| crystal | symmetry | method | computed band gap [eV] |
|---|---|---|---|
| CuMg4V2O10 | P1 | HSE06 | 2.86 |
| ZnV2OTe2 | I-4m2 | HSE06 | 0.49 |